Calculated properties

1. MoWTa (Amm2): HSE12 computed bandgap 0.00 eV
2. Ag2ZnSiSTe3 (Cm), on the lattice of Ag2CdSiSTe3: PBEsol+U (remark: doubtful: the gap is so narrow that the bands may be crossed or inverted) computed bandgap 0.10 eV
3. HgZnMgO3 (P2/m), ε_[001] = +1%, uniaxial: hybrid DFT (HSE06) computed bandgap 2.13 eV
4. ordered Cd0.25Hg0.25Zn0.5S (P-42m): hybrid DFT (HSE06) computed bandgap 1.98 eV
5. PbLi2GeS4 (I-42m), ε_[001] = +1.2%, uniaxial: hybrid DFT (HSE06) computed bandgap 3.02 eV; vs measured: unstrained PbLi2GeS4 (tetragonal, I-42m): band gap = 2.41 eV
6. Be4MgS2Se3 (Imm2), at the lattice parameters of CdBe4S2Se3: DFT (r2SCAN) computed bandgap 3.05 eV
7. GaCu2Ni3 (P2/m): HSEsol computed bandgap 0.00 eV
8. In2S2Se (Imm2): HISS computed bandgap 1.57 eV
9. WNi2Al (P4/mmm): DFT (LDA) computed bandgap 0.00 eV
10. Ga2InAs3 (C222), at the lattice parameters of InGa2P3: MN12-SX computed bandgap 1.43 eV
11. LaBa3 (P4/mmm): TPSS computed bandgap 0.00 eV
12. rock-salt ScN (Fm-3m), +4.5% uniaxial strain along [111]: DFT (r2SCAN) computed bandgap 0.25 eV; vs measured: unstrained ScN (Fm-3m): band gap = 0.9 eV
13. Cu2BeBrCl3 (Cm), -2.4% (010) biaxial strain: RS-DDH computed bandgap 4.88 eV
14. ordered GeS0.5Se1.5 (Cm), -1.2% (001) biaxial strain: r²SCAN+D3(BJ) computed bandgap 1.37 eV
15. Lu2LiO3H (Immm), at the lattice parameters of LiLa2O3H: hybrid DFT (HSE06) computed bandgap 2.86 eV
16. ordered Hf0.5Ti0.5Se2 (Pmn2_1), at the lattice parameters of HfTiS4: DFT (r2SCAN) computed bandgap 0.00 eV